## gaseous SbH2Ph, name: dihydrido(phenyl)antimony
G0W0@ωB97X-D3(BJ)//ωB97X-D3(BJ) results
E_B of occupied level 1 (numbered from the HOMO, degenerate levels grouped): 9.3 eV

## gaseous La(SiMe3)Cl2, name: dichloro(trimethylsilyl)lanthanum
G0W0@ωB97X-D3(BJ)//ωB97X-D3(BJ) results
remark: not checked against measurements
E_B of occupied level 1 (numbered from the HOMO, degenerate levels grouped): 7.8 eV
E_B of occupied level 2 (numbered from the HOMO, degenerate levels grouped): 11.0 eV
E_B of occupied level 3 (numbered from the HOMO, degenerate levels grouped): 11.0 eV
E_B of occupied level 4 (numbered from the HOMO, degenerate levels grouped): 11.4 eV
E_B of occupied level 5 (numbered from the HOMO, degenerate levels grouped): 11.5 eV
E_B of occupied level 6 (numbered from the HOMO, degenerate levels grouped): 11.9 eV